First-principles data

GeSiO4 (Fmmm), at 12 GPa by GLLB-SC → conduction-band effective mass 0.64 m_0
high tridymite (silica), +1.2% uniaxial deformation along [11-20] by DFT-PBEsol → conduction-band effective mass 0.58 m_0 [experiment: SiO2 (amorphous): electron mass = 0.5 m_e (film, tunnelling effective mass, thermally grown thin oxide, Fowler-Nordheim tunnelling)]